Q: What does r2SCAN with half a core hole give for an O atom (neighbours Ga at 1.82 Å (which has 4 O), Zn at 1.98 Å (5 O), Zn at 2.03 Å (4 O), In at 2.24 Å (6 O); 2.3 Å from the defect) at an O vacancy (charge +2; the missing O was bonded to 2 Ga and 2 Zn; nearest metals Ga at 2.1 Å, Zn at 2.2 Å, Zn at 2.3 Å, Ga at 2.3 Å and In at 3.4 Å) in a-InGaZnO4 (cooling rate 3 K/ps) (remark: such values missed their lab check; a learned potential made the glass)?
A: The change in oxygen K-edge X-ray absorption onset energy from that of the same atom without the defect is -0.37 eV and the O K-edge absorption centroid shift relative to the same atom without the defect is -0.39 eV.